1. wurtzite BeO (P63mc), (21-30) surface: DFT (r2SCAN) surface formation energy 1.63 J/m2
2. perovskite MoSrO3 (Pm-3m): DFT (r2SCAN) width of the transparency window above the lowest plasmon 1.42 eV, CIELAB chroma C*_ab 54, L* value 81, colour coordinate a* -10, b* 53, minimum plasma frequency over polarization directions 2.03 eV
3. rhombohedral TaAl2NaN4 (R-3m): hybrid DFT (HSE06) calculated minimum direct band gap 2.30 eV
4. hexagonal NbRaO3 (P6_3/mmc): hybrid DFT (HSE06) calculated minimum direct band gap 1.06 eV, calculated density 8.13 g/cm^3, energy above the convex hull of competing phases 34 meV/atom
5. orthorhombic Ba2GeS4 (Pnma): Meep, on r²SCAN with the gap of HSE06 wire-grid extinction ratio (ER) at λ = 193 nm 36.2 dB, transmission of the wire grid at 193 nm 21 %
6. Cs2NiO4 (Pnma), (101) surface, no spin: r²SCAN+U (remark: may be polar) surface formation energy 0.24 J/m2
7. tetragonal ZrHfN2 (P4/mmm), wavelength: 633, thickness: 10: DFT (r2SCAN) colour coordinate a* -2, b* 7, CIELAB chroma C*_ab 7, flat-surface solar absorptance 9 %, visible light transmittance of a film 10 nm thick 63 %, energy width of the hyperbolic regime 0.00 eV
8. cubic Al3In2Nd3O12 (Ia-3d): DFT (r2SCAN) V/N 12.8 Å3/atom
9. rhombohedral ScSbSe3 (R3m), temperature: 600, bands: hse06, carriers: electrons, doping: 19: phonons at Γ and the response to a field (r²SCAN+rVV10) low-frequency dielectric constant used as input to AMSET 38.5, effective polar-optical-phonon (POP) energy 22 meV
10. tetragonal Cu2LaCaO4 (I4/mmm): DFT (r2SCAN) width of the transparency window above the lowest plasmon 0.32 eV, energy width of the hyperbolic regime 1.16 eV, CIELAB chroma C*_ab 14, L* value 44, colour coordinate a* -13, b* -3
11. cubic BeTe (F-43m), temperature: 300: Boltzmann equation in PET-MAD, on a structure that the potential relaxed and DFT didn't relative weight of the Wigner coherence term in κ_lat at room temperature (BTE with an ML interatomic potential) 0.00 %, four-phonon scattering rate normalized to the total rate for heat-carrying phonons at room temperature (BTE with MLP force constants) 14.0 %, Λ at κ_cum/κ_L = 0.5 (MLP-based phonon BTE, 300 K) 169.2 nm, κ_ph(300 K) along a from Boltzmann transport with a machine-learned force field 74.89 W/m·K, MLIP-based phonon thermal conductivity in the b direction at room temperature from Boltzmann transport theory 74.89 W/m·K, lattice thermal conductivity along [001] at room temperature obtained by solving the BTE with MLIP force constants 74.89 W/m·K
12. cubic AuSrBaAs (F-43m): hybrid DFT (HSE06) calculated bandgap energy 0.85 eV
13. tetragonal Hf3YS6 (I4_1/amd): r²SCAN+rVV10 ΔH_f -1.88 eV per atom
14. rhombohedral VO4B (R3m): r²SCAN+U calculated bandgap energy 3.32 eV
15. (105)-oriented tetragonal GaAgGeSe4 surface (I-4): r²SCAN+rVV10 surface formation energy 0.49 J/m2
16. rhombohedral Sn2In2Te3 (R-3m): r²SCAN+rVV10 G 16 GPa, Young modulus 42 GPa